{"compound": "α-AlF3(01-12) with one added AlF3 unit", "system": "added Al atom (originally bonded to 5 F) carrying 1 PMe3, 1.92 nm² cell", "method": "r2SCAN+rVV10", "remark": "a state may be metastable", "Bader partial charge on the aluminum atom [e]": 2.58, "total Bader charge on the ligands [e]": 0.14, "Δz of the Al atom (positive outward) [angstrom]": 0.37, "shortest bond distance from the Al atom to the surface [angstrom]": 1.82, "N_b(Al–surface), remaining": 3}
{"compound": "fluorinated α-Al2O3(0001) with 10.2 F/nm²", "system": "top Al atom (originally bonded to 3 F and 3 O) carrying 1 I (the surface has 1 F fewer), in a rebuilt form of the surface, 1.37 nm² cell", "method": "r2SCAN+rVV10", "remark": "the starting site has a lower form; the surface has many rebuilt forms, and lower ones may exist", "Bader partial charge on the aluminum atom [e]": 2.57, "Δz of the Al atom (positive outward) [angstrom]": -0.07, "shortest bond distance from the Al atom to the surface [angstrom]": 1.74, "N_b(Al–surface), remaining": 5}
{"compound": "non-crystalline AlOF", "system": "top Al atom (originally bonded to 4 F and 2 O), in a rebuilt form of the surface, 1.39 nm² cell", "method": "r2SCAN+rVV10", "remark": "one site of one small amorphous model", "Bader partial charge on the aluminum atom [e]": 2.63, "shortest bond distance from the Al atom to the surface [angstrom]": 1.83}